DFT results

* Sr6Ga5N (R-3c): r2SCAN meta-GGA density of states within about 0.4 eV of the Fermi level 0.405 states/eV per atom
* HfN7Ti2Zr4 (R3m, rhombohedral): SOGGA11 density of states within about 0.4 eV of the Fermi level 0.357 states/eV per atom
* α-ferrous molybdate, Bi substituting for Fe (site 1 of 2), 1 of 4 replaced: DFT-LDA density of states within about 0.4 eV of the Fermi level 0.413 states/eV per atom, spin polarisation near the Fermi level -91.36 %, net spin moment of the cell 11 μB, largest spin moment on one atom 3.537 μB
* SbTe5 (P2/m, monoclinic), Sn substituting for Sb, 1 of 4 replaced: r2SCAN+SOC density of states within about 0.4 eV of the Fermi level 0.415 states/eV per atom
* CuIrRhSi (F-43m, cubic): HSEsol density of states within about 0.4 eV of the Fermi level 0.234 states/eV per atom
* Ag5Pd3 (Cmmm, orthorhombic), In substituting for Ag (site 2 of 3), 1 of 20 replaced: DFT (PBEsol) density of states within about 0.4 eV of the Fermi level 0.386 states/eV per atom
* AgSn2Zr (P4/mmm, tetragonal): r2SCAN+rVV10 density of states within about 0.4 eV of the Fermi level 0.475 states/eV per atom
* CdSn2Te3 (I4/mmm, tetragonal), neutral vacancy on the Cd sublattice, 30-atom supercell: optPBE-vdW density of states within about 0.4 eV of the Fermi level 0.324 states/eV per atom
* Nb3In (Pm-3n): HSE06 hybrid DFT density of states within about 0.4 eV of the Fermi level 1.062 states/eV per atom
* NbNiSn (F-43m, cubic), neutral vacancy on the Ni sublattice, 24-atom supercell: DFT (PBEsol) density of states within about 0.4 eV of the Fermi level 0.805 states/eV per atom
* blue gold (AuIn2), Si substituting for Au, 1 of 8 replaced: AM05 density of states within about 0.4 eV of the Fermi level 0.342 states/eV per atom
* Hf2Zr7 (P-62m, hexagonal): LDA (VWN) density of states within about 0.4 eV of the Fermi level 1.199 states/eV per atom
* BiInO2Sc (I4mm, tetragonal): DFT-LDA density of states within about 0.4 eV of the Fermi level 0.213 states/eV per atom, energy of mixing from Sc2BiO2 and In2BiO2 in the I4/mmm structure 10.40 meV/atom
* Ta3Mo5 (Im-3m): r2SCAN meta-GGA density of states within about 0.4 eV of the Fermi level 0.562 states/eV per atom
* F3Nb2O2 (C2/c, monoclinic), N substituting for O, 1 of 8 replaced: HSE06 hybrid DFT (remark: doubtful: a missing or small moment may come from starting with too little spin, or none) density of states within about 0.4 eV of the Fermi level 0.183 states/eV per atom
* Ag6SrZn6 (C2/m, monoclinic), neutral native Ag interstitial, 26-atom supercell: rev-vdW-DF2 density of states within about 0.4 eV of the Fermi level 0.310 states/eV per atom
* ZrPdZn11 (P-1): HSE06 hybrid DFT density of states within about 0.4 eV of the Fermi level 0.248 states/eV per atom
* La2RuN3 (Immm): DFT (PBEsol) density of states within about 0.4 eV of the Fermi level 0.664 states/eV per atom
* PdSe6Ta2 (C2/m, monoclinic): rev-vdW-DF2 density of states within about 0.4 eV of the Fermi level 0.184 states/eV per atom
* Nb6VPd (I4/mmm), Pt substituting for Pd, 1 in 4: r2SCAN meta-GGA density of states within about 0.4 eV of the Fermi level 0.973 states/eV per atom
* InNi3Se2Sn (R-3m, rhombohedral), neutral antisite Sn on the Ni sublattice, 28-atom supercell: r2SCAN meta-GGA density of states within about 0.4 eV of the Fermi level 0.466 states/eV per atom
* Ca3InO (Pm-3m), neutral O vacancy, 35-atom cell: HSE06 hybrid DFT density of states within about 0.4 eV of the Fermi level 0.496 states/eV per atom
* Ni7Sn8 (P2/m, monoclinic), neutral vacancy on the Ni sublattice (site 1 of 5), 30-atom supercell: HSE06 hybrid DFT density of states within about 0.4 eV of the Fermi level 0.302 states/eV per atom
* NbRu2Ti (P4/mmm, tetragonal), neutral antisite Ti on the Nb sublattice, 32-atom supercell: MS-B86bl density of states within about 0.4 eV of the Fermi level 0.678 states/eV per atom
* Mo2Ru5W (Fmm2, orthorhombic), neutral antisite Ru on the Mo sublattice, 32-atom supercell: r2SCAN meta-GGA density of states within about 0.4 eV of the Fermi level 0.789 states/eV per atom
* ordered TiTa0.5Nb0.5C2 (R-3m, rhombohedral), neutral vacancy on the Ta sublattice, 32-atom supercell: r2SCAN meta-GGA density of states within about 0.4 eV of the Fermi level 0.248 states/eV per atom
* Ba6NiPt (P-31c, trigonal), Pd substituting for Pt, 1 of 4 replaced: SCAN+rVV10 density of states within about 0.4 eV of the Fermi level 0.818 states/eV per atom
* Ge2MoNb2 (P4/mbm, tetragonal): DFT (PBEsol) density of states within about 0.4 eV of the Fermi level 0.656 states/eV per atom, shear modulus (Hill average) 104.5 GPa, Young's modulus (Hill average) 267.4 GPa, elastic constant C11 331.8 GPa, elastic constant C12 154.1 GPa, elastic constant C13 145.3 GPa
* Pt2Sn3 (P63/mmc, hexagonal), Ga substituting for Sn (10-fold site), 4.17% Ga-doped: DFT (PBEsol) (remark: doubtful: differences from other cells or methods may come from unequal k-meshes, smearings or other settings) density of states within about 0.4 eV of the Fermi level 0.321 states/eV per atom
* O8Ru3Ti (P2/m, monoclinic), neutral vacancy on the O sublattice (site 4 of 4), 48-atom supercell: DFT (PBEsol) density of states within about 0.4 eV of the Fermi level 0.636 states/eV per atom
* B4Ni (R-3m, rhombohedral), N substituting for B (7-fold site), 1 of 52 replaced: HISS density of states within about 0.4 eV of the Fermi level 0.091 states/eV per atom
* La4PTe3 (C2/m, monoclinic): rMS-RPBEl density of states within about 0.4 eV of the Fermi level 0.496 states/eV per atom